## Zr3Al2N (space group P4132, No. 213)
r2SCAN meta-GGA results
mean atoms-in-molecules (AIM) basin volume for Zr: 15.7 Å3
mean atoms-in-molecules (AIM) basin volume for Al: 20.5 Å3
mean atoms-in-molecules (AIM) basin volume for N: 12.5 Å3

## EuHgPb (space group P63mc, No. 186)
r2SCAN meta-GGA results
enthalpy of formation: -0.6 eV atom⁻¹

## HoCl2F (space group Immm)
r2SCAN+rVV10 shifted to the HSE06 gap results
RI (long-wavelength limit): 1.69
ε_∞: 2.85
n at 589 nm: 1.71
optical anisotropy Δn in the long-wavelength limit: 0.161
589 nm birefringence: 0.174
reciprocal dispersive power: 46

## C13H10FNO (space group P21, No. 4)
r2SCAN + SOC results
hole-band spin splitting: 0.00 meV
spin-splitting energy ΔE (CB): 0.00 meV